Calculated properties

Compound & Symmetry & System & Method & Result \\
\hline
Ti2Zn3Ga & Pmm2 & - & r2SCAN meta-GGA & formation energy from the elements -0.3 eV atom⁻¹ \\
Zr6ZnSn & Pm-3 & - & HSE06 hybrid DFT & average volume per atom 22 Å^3/atom \\
Ti$_{2}$TaRe$_{3}$ & P3m1 & - & r2SCAN meta-GGA & room-temperature resistivity 16 μΩ·cm \\
MgZnHfTiN$_{4}$ & P2/m & (001)-plane biaxial strain: +2.4% & r2SCAN meta-GGA & maximum distance from Hf to its first-shell neighbors 2.191 Å; strain perpendicular to the (001) plane -1.062 % \\